Calculated properties

formula & space group & case & theory & remark & energy of formation [eV per atom] & experiment \\
\hline
AlxRu1−xAs (x = 0.633) & F-43m & random-alloy phase & r2SCAN & - & -0.21 & - \\
Ag2NiGaF7 & Imma & - & r²SCAN+U & - & -2.15 & - \\
La2ZnIrO6 & P2_1/c & - & r2SCAN & - & -2.48 & - \\
Ag3BiS3 & P21/c & - & r2SCAN & - & -0.23 & - \\
scheelite-type barium tungsten oxide & I4_1/a & - & r2SCAN & - & -2.88 & formation enthalpy -402 kcal/mol, or -2.91 eV/atom (298 K) \\
(PtxPd1−x)2Al3 (x = 0.25) & P-3m1 & random-alloy phase & r2SCAN & - & -0.87 & - \\
titanium triselenide (TiSe3) & P2_1/m & - & r²SCAN+rVV10 & - & -0.97 & - \\
NaAg2IrBr8 & P-1 & - & r²SCAN+rVV10 & - & -0.57 & - \\
Bi10Se3 & R-3m & - & r²SCAN+rVV10 & - & -0.16 & - \\
Be2Ge2AsP3 & C2 & - & r2SCAN & - & -0.31 & - \\
MnCoP & Pnma & - & r2SCAN & - & -0.64 & - \\
YxLa1−xB4 (x = 0.75) & P4/mbm & random-alloy phase & r2SCAN & - & -0.64 & - \\
Ga0.75Fe0.25N & F-43m & random alloy & r2SCAN & - & -0.47 & - \\
(BixB1−x)2Te3 (x = 0.9335) & R-3m & random-alloy phase & r²SCAN+rVV10 & The cell didn't keep the structure that is given, since its atoms moved up to 1.2 Å from their sites, so its values are those of a distorted form & -0.21 & - \\
Zr2Si0.75Ir0.25 & I4/mcm & random alloy & r2SCAN & - & -0.77 & - \\
distrontium stannate (Sr2SnO4) & Cmce & - & r2SCAN & - & -2.64 & - \\